Formula & Space group & System & Functional & Remark & Base-10 logarithm of the solid solubility of iodine at 100 °C in atoms per matrix atom & Base-10 logarithm of the solid solubility of iodine at 400 °C in atoms per matrix atom & Base-10 logarithm of the solid solubility of iodine at 800 °C in atoms per matrix atom \\
\hline
Ti2N & P42/mnm & interstitial I, under 1 bar each of HI and H2, if no compound forms & r2SCAN & not checked against measurements; the lowest interstitial has a host atom off its site, which may take a high barrier to reach; in the undisturbed crystal it would dissolve less, bind to vacancies more strongly and perhaps move faster; the small cell strains the interstitial, raising its energy & -99.4 & -57.4 & -37.9 \\
hexagonal TaN & P-62m, #189 & I interstitial, I takes a site of N and pushes that atom out, under 1 bar each of HI and H2, if no compound forms & r2SCAN+rVV10 on rescaled r2SCAN geometries & not checked against measurements; the small cell strains the interstitial, raising its energy & -178.2 & -101.3 & -65.6 \\
CoSi & P213 & interstitial I, I takes a site of Si and pushes that atom out, under 1 bar of I2, if no compound forms & PBEsol on rescaled r2SCAN geometries & not checked against measurements; the small cell strains the interstitial, raising its energy & -155.5 & -88.4 & -57.3 \\